First-principles data

Q: What does PBEsol give for a slab cut parallel to the (010) plane of LaPTe (thickness ≈ 8 Å, indices referred to the ordered cell)?
A: The unit-cell edge length a is 7.732 angstrom, the unit-cell edge length b is 10.12 angstrom, the mean nearest-neighbour distance is 2.725 angstrom and the separation of the outermost nuclei along the surface normal is 6.861 angstrom.

Task: estimate the HSE06 result for orthorhombic RbCa2Cl5 (Immm, orthorhombic).
Answer: unit-cell edge length a 4.275 angstrom, unit-cell edge length b 7.020 angstrom, lattice parameter c 14.78 angstrom, density ρ 2.568 g cm⁻³, mean nearest-neighbour distance 2.869 angstrom and min. internuclear distance 2.712 angstrom

Task: estimate the r2SCAN result for lithium substituting for aluminum in 2H delafossite silver aluminum oxide (on 1 of 8 sublattice sites).
Answer: unit-cell edge length a 2.894 angstrom, lattice parameter c 12.11 angstrom, average nearest-neighbor distance at the 6-coordinate dopant site 2.011 angstrom and relative change in mean atomic volume -0.271 %

Task: estimate the r2SCAN result for rhombohedral Rb3NbSe3Te (R3m, rhombohedral).
Answer: unit-cell edge length a 11.30 angstrom and lattice parameter c 8.227 angstrom

Task: estimate the r2SCAN result for calcium substituting for strontium in rhombohedral SrNiCuGa (R3m, rhombohedral) (on 1 of 8 sublattice sites).
Answer: unit-cell edge length a 4.188 angstrom, lattice parameter c 15.64 angstrom, average nearest-neighbor distance at the 14-coordinate dopant site 3.338 angstrom and relative change in mean atomic volume -0.987 %

Task: estimate the r2SCAN result for Cd substituting for Y in Y2BiO2 (I4/mmm) (25% Cd).
Answer: unit-cell edge length a 3.850 angstrom, lattice parameter c 14.14 angstrom and relative change in mean atomic volume 3.813 %

Task: estimate the r2SCAN result for HgZn2S3 (Cm).
Answer: unit-cell edge length a 6.826 angstrom, unit-cell edge length b 11.79 angstrom and lattice parameter c 3.903 angstrom

Q: What does r2SCAN give for hexagonal W2Fe3P (P6_3/mmc, hexagonal)?
A: The unit-cell edge length a is 4.737 angstrom, the lattice parameter c is 7.695 angstrom, the density ρ is 12.57 g cm⁻³, the mean nearest-neighbour distance is 2.483 angstrom and the min. internuclear distance is 2.334 angstrom.